First-principles data

## Nb3As2Te2 (space group No. 164), scheme: MBD-FI, parts: layers
HSE06+TS results
HSE06+TS exfoliation energy: 38.9 meV/Å^2

## HfMo2O8 (space group P-31c), scheme: MBD-FI, parts: layers
HSE06+TS (on r2SCAN+rVV10's structures) results
HSE06+TS exfoliation energy: 39.6 meV/Å^2

## AlGaTeSe (space group No. 186), scheme: MBD-FI, parts: layers
HSE06+TS (on r2SCAN+D4's structures, with its gain from restacking) results
HSE06+TS exfoliation energy: 19.0 meV/Å^2

## Tl2CaS2 (space group R-3m), scheme: MBD-FI, parts: layers
HSE06+TS results
HSE06+TS exfoliation energy: 31.5 meV/Å^2